First-principles data

Crystal, Symmetry, Case, Method, Remark, Result
Ca3InO, P6_3/mmc, "(11-20) surface, 6.8 Å film", DFT (PBEsol), -, mean density of states in a window of roughly ±0.2 eV centred on E_F 0.664 states/eV per atom
RhPtNiAl3, P4mm, "(110) surface, 6.2 Å film", DFT (PBEsol), -, mean density of states in a window of roughly ±0.2 eV centred on E_F 0.473 states/eV per atom
V3Te2, I4/mmm, "2D form, 3 layers", r²SCAN+D3(BJ), -, mean density of states in a window of roughly ±0.2 eV centred on E_F 0.704 states/eV per atom
MgZrNi2, -, "(110)-oriented film, about 9 Å thick", r2SCAN meta-GGA, -, mean density of states in a window of roughly ±0.2 eV centred on E_F 0.673 states/eV per atom
MgY4Zn2Al, R-3m, "(10-10) surface, 5.9 Å film", r²SCAN+D3(BJ)-ATM, -, mean density of states in a window of roughly ±0.2 eV centred on E_F 0.998 states/eV per atom
Ba5RhAu2, Pbam, "(010) surface, 13.4 Å film", HISS, -, mean density of states in a window of roughly ±0.2 eV centred on E_F 0.711 states/eV per atom
LiCrSe2, -, "(11-20) film, about 7 Å thick ({110} on the underlying cubic axes), with Na for the outermost Li", EV93, -, mean density of states in a window of roughly ±0.2 eV centred on E_F 0.339 states/eV per atom; spin polarization near the Fermi level 100 %; maximum local spin moment 3.077 Bohr magnetons
ZrMnGe, -, "(001)-oriented film, about 14 Å thick (on the ordered crystal's own axes), with Hf for the outermost Zr", HSEsol, -, mean density of states in a window of roughly ±0.2 eV centred on E_F 0.391 states/eV per atom; spin polarization near the Fermi level -27.60 %; maximum local spin moment 3.232 Bohr magnetons
RhCu4Zn5, P4/mmm, "(110) surface, 6.3 Å film", BEEF-vdW, -, mean density of states in a window of roughly ±0.2 eV centred on E_F 0.360 states/eV per atom
UNI, P4/nmm, -, LDA+U, doubtful, mean density of states in a window of roughly ±0.2 eV centred on E_F 0.350 states/eV per atom; spin polarization near the Fermi level 100 %
TiAuAl, I4mm, "(110) surface, 6.2 Å film", r2SCAN meta-GGA, -, mean density of states in a window of roughly ±0.2 eV centred on E_F 0.810 states/eV per atom
BaSr2Au6, -, "(10-10)-oriented film, about 7 Å thick ({11-20} on the underlying hexagonal axes), with Cu for the outermost Au", DFT (PBEsol), -, mean density of states in a window of roughly ±0.2 eV centred on E_F 0.384 states/eV per atom
NbNiAs, -, "(100) film, about 9 Å thick, with P for the outermost As", DFT (PBEsol), -, mean density of states in a window of roughly ±0.2 eV centred on E_F 0.580 states/eV per atom
BaTeSe, Imm2, -, DFT (PBEsol), -, mean density of states in a window of roughly ±0.2 eV centred on E_F 0.185 states/eV per atom
Hf3RhS6, R-3, "(11-20) surface, 12.1 Å film", r2SCAN meta-GGA, -, mean density of states in a window of roughly ±0.2 eV centred on E_F 0.307 states/eV per atom
tetragonal VIr, -, -, HSE06 hybrid DFT, -, mean density of states in a window of roughly ±0.2 eV centred on E_F 0.787 states/eV per atom; average electron speed at the Fermi level 5.714 10⁵ m/s